DFT results

We ran DFT (PBEsol) on CuInO2 (P4mm) (at 3 GPa) and found that its density of states within about 0.2 eV of the Fermi level is 0.308 states/eV per atom and its mean Fermi velocity is 5.490 10⁵ m/s. When AuCu3-type ScIn3 (Pm-3m) (-3.6% uniaxial strain along [111]) is calculated with r2SCAN meta-GGA, the density of states within about 0.2 eV of the Fermi level is 0.452 states/eV per atom and the uniaxial stress, positive in tension is -2.991 GPa. When Ge$_2$SiC (P-4m2, No. 115) (under biaxial strain of -1% in the (100) plane) is calculated with DFT (PBEsol), the density of states within about 0.2 eV of the Fermi level is 0.072 states/eV per atom, the energy relative to the unstrained cell is 2.382 meV/atom and the mean in-plane stress, positive in tension is -2.262 GPa. When Sr$_2$N (R-3m, No. 166) is calculated with PBE+D3(BJ), the density of states within about 0.2 eV of the Fermi level is 0.342 states/eV per atom and the mean Fermi velocity is 4.424 10⁵ m/s. We ran DFT (PBE) on MoW$_5$ (Cmmm, No. 65) (uniaxial [100] strain of -1%) (remark: doubtful: the k-mesh, or the interpolation on it, may be too coarse) and found that its density of states within about 0.2 eV of the Fermi level is 0.504 states/eV per atom. We ran vdW-DF-C09 on Al$_3$NiRhIr (P3m1, No. 156) and found that its density of states within about 0.2 eV of the Fermi level is 0.528 states/eV per atom. When ReMoS$_2$Se$_2$ (P3m1, No. 156) is calculated with DFT-LDA, the density of states within about 0.2 eV of the Fermi level is 0.497 states/eV per atom. When ordered W$_{0.5}$Mo$_{0.5}$N (Pmc2$_1$, No. 26) (+3% (100) biaxial strain, out-of-plane dimension fixed) is calculated with DFT (PBEsol), the density of states within about 0.2 eV of the Fermi level is 0.486 states/eV per atom, the energy relative to the unstrained cell is 49.14 meV/atom and the mean in-plane stress, positive in tension is 24.54 GPa. We ran DFT (PBE) on LiInO (P4/mmm, No. 123) and found that its density of states within about 0.2 eV of the Fermi level is 0.137 states/eV per atom and its mean Fermi velocity is 7.365 10⁵ m/s. When CuPt-ordered Ga2AsSb (R3m) (-1.5% biaxial strain in the (0001) plane) is calculated with r2SCAN meta-GGA, the density of states within about 0.2 eV of the Fermi level is 0.009 states/eV per atom, the energy relative to the unstrained cell is 5.460 meV/atom and the mean in-plane stress, positive in tension is -2.238 GPa. We ran DFT-LDA on CdPbSe$_2$ (P-6m2, No. 187) (fixed PbZnSe$_2$ cell) and found that its density of states within about 0.2 eV of the Fermi level is 0.325 states/eV per atom. When ZrN (P6$_3$/mmc, No. 194) is calculated with revPBE (remark: doubtful), the density of states within about 0.2 eV of the Fermi level is 0.426 states/eV per atom and the mean Fermi velocity is 6.135 10⁵ m/s.